{"compound": "EuIn2As2", "space_group": "P63/mmc", "method": "r2SCAN+rVV10", "bulk modulus B [GPa]": 54}
{"compound": "V₆GaSi", "space_group": "Pm-3", "method": "DFT (PBE)", "V/N [Å^3/atom]": 13.3}
{"compound": "HgF2", "space_group": "Pmm2", "method": "HSE06 hybrid DFT", "computed energy gap [eV]": 1.59}
{"compound": "CaV₂SiO₆", "space_group": "Cc", "method": "r2SCAN+U", "enthalpy of formation [eV/atom]": -2.88}
{"compound": "Sc₃Os₂Si", "space_group": "Fd-3m", "method": "r2SCAN meta-GGA", "remark": "the magnetic order is undecided", "magnetic moment per atom [μB/atom]": 0.09}
{"compound": "LaCrO3", "space_group": "R-3c", "system": "double counting: following, kelvin: 600", "measured": "LaCrO3 (Pnma): band gap = 3.21 eV (powder)", "method": "PBEsol+DMFT at 600 K, paramagnetic", "paramagnetic DFT+DMFT gap [eV]": 2.4, "largest persistent on-site moment along one axis in the paramagnetic DMFT solution [μB]": 2.9, "largest single-axis instantaneous local moment from dynamical mean-field theory [μB]": 3.02}
{"compound": "SrGaGe", "space_group": "P63/mmc", "method": "r2SCAN meta-GGA", "magnetic moment per atom [μB/atom]": 0.00}
{"compound": "BaAg₂ZrSe₄", "space_group": "I222", "method": "HSE06 hybrid DFT", "computed minimum vertical gap between the valence and conduction bands [eV]": 1.62}